Simulation summary

A neutral As-on-Ni antisite (4-fold site) in Y2IrNi3As4 (space group P-4m2) (30-atom cell, from the pure elements) was studied in SevenNet-l3i5 (machine-learned potential), where its formation energy equals 1.8 eV.
Within PBEsol, AuLa$_4$Pt$_3$ (space group Pm-3m) is found to have a lattice constant a of 5.971 Å.
TaNbCu3Al3 (space group P4mm) was studied in WC, where its density of states within about 0.4 eV of the Fermi level equals 0.553 states/eV per atom.
A neutral Sc vacancy in LaScTl2Se4 (space group P2/m) (32-atom cell, from the pure elements) was studied in PBEsol (remark: doubtful: the cell, or its vacuum, may be too small for this result), where its formation energy equals 6.2 eV.
A neutral vacant S site (Va$_{S}$) (site 2 of 6) in Mo$_3$S$_6$Te$_2$W (space group Pm) (calculated in a cell of 24 atoms) was studied in vdW-DF3-opt2, where its calculated widest gap near the Fermi level equals 0.246 eV and its calculated gap between filled and empty levels equals 0.246 eV.
Within PET-OMat-S (machine-learned potential), PtNi2Ga (space group I-4m2) is found to have a bulk modulus of 188 GPa.
Within r2SCAN, Al$_6$P$_5$Sb (space group C2) is found to have a calculated band gap of 1.4 eV.
Within PBEsol, Ir5RhCo10 (space group C222) is found to have a magnetic moment of 0.8 μB/atom.
Within optB88-vdW, Zr2Pt2AlBi (space group I-42d, No. 122) (remark: doubtful) is found to have a hole mass (harmonic mean over directions) of 1.496 m_e.
CuMnNi$_2$(100) surface (space group I4/mmm) (slab thickness = 5.4 Å) was studied in PBEsol, where its work function equals 4.7 eV.
Hf$_2$RuSi$_2$(100) surface (space group P4/mbm) (slab thickness = 15.6 Å) was studied in r2SCAN, where its mean distance to the nearest neighbour equals 2.540 Å, its distance between the film's outermost nuclei equals 14.63 Å and its shortest distance between two atoms equals 2.416 Å.
F$_5$HHfK$_2$ (space group Amm2) was studied in PBEsol, where its formation energy equals -2.9 eV/atom.
Within HSEsol, a sheet of O$_8$P$_2$W (space group P-3m1) (1L nanosheet) is found to have a calculated band gap of 2.9 eV.
RuTa$_4$(110) surface (space group I4/m) (slab thickness = 5.1 Å) was studied in rev-vdW-DF2, where its density of states within about 0.2 eV of the Fermi level equals 1.669 states/eV per atom.
Within BEEF-vdW, GeRh$_2$Zn(110) surface (space group P4/mmm) (slab thickness = 4.2 Å) is found to have a work function of 4.9 eV.
Within r2SCAN+SOC, C$_7$Hf$_8$NZr$_2$ (space group Pm) (pair in the middle configuration) is found to have a density of states within about 0.4 eV of the Fermi level of 0.288 states/eV per atom.